When orthorhombic La2YMn4Sn4 (Immm) (at 6 GPa) is calculated with HSE06 (remark: not the ground state), the calculated band gap is 0.00 eV.